Computed values

Calculations on a substitutional aluminum impurity at the silicon site (AlSi) in sinoite (disilicon dinitride oxide) with HSE06 (remark: a lower state may be missing; not checked against measurements) yield a zero phonon line (electron capture at charge 0) of 5.85 eV, a relaxation energy (electron capture at charge 0) of 1.07 eV, a mean phonon energy (electron capture at charge 0) of 95 meV, a lower bound on the Huang Rhys factor (electron capture at charge 0) of 11.3, a classical barrier to nonradiative capture (electron capture at charge 0) of 5.30 eV and an emission peak if radiative (electron capture at charge 0) of 4.77 eV.
With HSE06, we obtain for a substitutional arsenic impurity at the tantalum site (AsTa) in B-tantalum(V) oxide (remark: a charge may not be stable) a zero phonon line (electron capture at charge +1) of 3.88 eV, a relaxation energy (electron capture at charge +1) of 1.64 eV, a mean phonon energy (electron capture at charge +1) of 54 meV, a lower bound on the Huang Rhys factor (electron capture at charge +1) of 30.3, a classical barrier to nonradiative capture (electron capture at charge +1) of 0.76 eV and an emission peak if radiative (electron capture at charge +1) of 2.24 eV.
With HSE06, we obtain for Ru on Ga's site in zinc-blende GaP (space group F-43m) a zero phonon line (hole capture at charge -1) of 1.36 eV, a relaxation energy (hole capture at charge -1) of 0.28 eV, a mean phonon energy (hole capture at charge -1) of 28 meV, a lower bound on the Huang Rhys factor (hole capture at charge -1) of 10.1, a classical barrier to nonradiative capture (hole capture at charge -1) of 1.02 eV and an emission peak if radiative (hole capture at charge -1) of 1.07 eV.
Calculations on Sn on Se's site in gamma-InSe (space group R3m) (on the 3a site with 3 In neighbours at a mean 2.65 Å) with HSE06 yield a zero phonon line (hole capture at charge -1) of 0.75 eV, a relaxation energy (hole capture at charge -1) of 0.21 eV, a mean phonon energy (hole capture at charge -1) of 12 meV, a lower bound on the Huang Rhys factor (hole capture at charge -1) of 17.4, a classical barrier to nonradiative capture (hole capture at charge -1) of 0.36 eV and an emission peak if radiative (hole capture at charge -1) of 0.54 eV.
Calculations on substitutional gold (AuGe) in diamond-cubic germanium with DD-RSH-CAM (remark: an unsure finite-size correction; this method missed its lab check on levels) yield a zero phonon line (electron capture at charge 0) of 0.39 eV.
Calculations on a substitutional tantalum impurity at the gallium site (TaGa) in ordered Ga0.125Al0.875N (space group Cm, monoclinic) (chemically ordered alloy) with DD-RSH-CAM yield a zero phonon line (hole capture at charge +1) of 3.82 eV, a relaxation energy (hole capture at charge +1) of 0.82 eV, a mean phonon energy (hole capture at charge +1) of 88 meV, a lower bound on the Huang Rhys factor (hole capture at charge +1) of 9.3, a classical barrier to nonradiative capture (hole capture at charge +1) of 2.76 eV and an emission peak if radiative (hole capture at charge +1) of 3.00 eV.
Calculations on a substitutional manganese impurity at the silicon site (MnSi) in 4H-carborundum (substitutional site 2a, coordination number 4 with C ligands, mean bond length at the site 1.88 Å) with HSE06 (remark: this method missed its lab check on levels) yield a zero phonon line (electron capture at charge 0) of 1.64 eV, a relaxation energy (electron capture at charge 0) of 0.38 eV, a mean phonon energy (electron capture at charge 0) of 87 meV, a lower bound on the Huang Rhys factor (electron capture at charge 0) of 4.4, a classical barrier to nonradiative capture (electron capture at charge 0) of 1.03 eV and an emission peak if radiative (electron capture at charge 0) of 1.26 eV.
Calculations on Sn on Zr's site in ZrSiO4 (space group I41/amd) with r2SCAN with HSE06 band edges yield a zero phonon line (hole capture at charge -2) of 4.99 eV, a relaxation energy (hole capture at charge -2) of 1.07 eV, a mean phonon energy (hole capture at charge -2) of 74 meV, a lower bound on the Huang Rhys factor (hole capture at charge -2) of 14.3, a classical barrier to nonradiative capture (hole capture at charge -2) of 3.61 eV and an emission width at 300 K (hole capture at charge -2) of 0.70 eV.